compound	space group	functional	result
RbHgGaF₆	P312	r²SCAN	volume 18.2 Å³/atom
Ac₃As₂Se	Immm	r2SCAN+rVV10	mean Bader charge (Ac) 1.79 e; mean Bader charge (As) -1.92 e; mean Bader charge (Se) -1.51 e